{"formula": "α-cristobalite SiO2(101) with 2.4 OSiMe3 and 2.4 OH per nm²", "case": "C atom (in a molecule with no bond to the surface; bonded to 2 H, N and C; one of 8 alike) of intact adsorbed Hf(NEt2)4, coverage 0.61 per nm²", "xc": "r2SCAN+rVV10", "remark": "one of several forms of this termination", "minimum bond distance r_min(C–H) [Å]": 1.10, "maximum bond distance r_max(C–H) [Å]": 1.11, "d(C–N) [Å]": 1.45, "r(C-C) [Å]": 1.52, "vertical distance above the highest heavy atom of the adsorbate-free surface [Å]": 1.8}
{"formula": "adlayer of vtms on Al/Cu-terminated η2-CuAl(001) (axes b < c < a)", "case": "1.48 nm² cell, vtms: vinyltrimethylsilane, SiC5H12", "xc": "optB88-vdW//rev-vdW-DF2", "remark": "not checked against measurements", "average binding energy per adsorbate at 0.7 per nm², with negative meaning bound [eV]": -1.78, "average binding energy per adsorbate at 1.4 per nm², with negative meaning bound [eV]": -1.81, "average binding energy per adsorbate at 2.0 per nm², with negative meaning bound [eV]": -1.76, "average binding energy per adsorbate at 2.7 per nm², with negative meaning bound [eV]": -1.63}
{"formula": "nickel monoaluminide", "sg": "#221", "case": "defect pair of ruthenium and off-center oxygen, each replacing one nickel atom,, CsCl structure type, 108-site cell, separated by 4.15 Å (4.05 Å between the unrelaxed lattice sites), 1 common host neighbour(s), O with 4 Al and 1 Ni neighbours", "xc": "DFT (r2SCAN)", "remark": "not checked against measurements; may include binding to the vacancy beside O", "Eb (positive if bound) [eV]": 0.119}
{"formula": "rhodium silicide", "sg": "#198", "case": "B20 structure, shear plane (001), shear direction [110], other stress components held at zero", "xc": "DFT (r2SCAN)", "small-strain shear modulus [GPa]": 103}
{"formula": "hexagonal gallium nitride", "case": "Ca substitutional on Ga (CaGa), charge +1, spin 1, about Cs symmetry, nucleus: Ga with 4 N at 1.91 to 1.98 Å, 1.98 Å from the atom with the most spin, mean of 2 alike", "xc": "hybrid DFT (HSE06)", "⁶⁹Ga quadrupole coupling constant [MHz]": 25.0, "nuclear quadrupole coupling asymmetry η": 0.51, "net unpaired spin inside the atomic Voronoi polyhedron [electrons]": -0.005, "Ns↑ − Ns↓ in the atom's PAW sphere [electrons]": -0.005, "PAW-sphere p spin population of the atom [electrons]": -0.011, "d-orbital spin population in the atom's PAW sphere [electrons]": 0.009}
{"formula": "loss of one H atom from adsorbed Ni(C₂H₅)Cl to the Ni(111) surface, leaving Ni(C₂H₄)Cl* and H*", "xc": "optB88-vdW//rev-vdW-DF2", "remark": "this method puts whole depositions too far uphill", "reaction energy E_rxn, non-interacting separate adsorbates [eV]": -0.33}
{"formula": "loss of one F atom from adsorbed SiF₂(CH₃)₂ to the Pt(111) surface, leaving SiF(CH₃)₂* and F*", "xc": "harmonic transition-state theory on RPBE//rev-vdW-DF2", "remark": "the reactant is unbound in this method, so this means little", "log10(kf/s⁻¹) at 200 °C": -4.9, "log10(kf/s⁻¹) at 300 °C": -1.9, "log10(kf/s⁻¹) at 400 °C": 0.2}
{"formula": "amorphous In-Zn oxide (In:Zn = 1:2)", "case": "O atom (bonded to 2 In and 2 Zn; 2.75 Å from the defect) at interstitial H (charge -1; as H on metal; nearest metals Zn at 1.6 Å, Zn at 1.9 Å, In at 2.2 Å, Zn at 3.0 Å and In at 3.4 Å)", "xc": "LAK on r2SCAN geometries", "remark": "such values missed their lab check; a learned potential made the glass; usually not the lowest form at this charge; the sign means little, as η is near 1", "¹⁷O quadrupole coupling constant (C_Q) [MHz]": -1.36}